DFT results

* L12 FePd3, tantalum replacing palladium, 1 out of 24: DFT (PBEsol) highest spin moment of any atom 3.286 Bohr magnetons
* cobalt lithium zinc germanide (Co8LiZn3Ge4) (#139): HSEsol (remark: doubtful: it includes the strain energy of another functional's geometry) energy of mixing ΔE_mix (reference states: Co2ZnGe and Co2LiGe, both in space group P4/mmm) -39.91 meV atom⁻¹
* Pd3Ni intermetallic (#123), neutral palladium-on-nickel antisite, supercell size: 32 atoms: r2SCAN meta-GGA mean radial shift ⟨Δr⟩ of the defect's first neighbours (negative if inward) 0.040 Å, maximum host-atom displacement 0.064 Å
* Ga4MoO16Sb2W (#71): N12 (remark: doubtful: it includes the strain energy of another functional's geometry) energy of mixing ΔE_mix (reference states: MoGa2SbO8 and WGa2SbO8, both in space group Cmmm) -0.036 meV atom⁻¹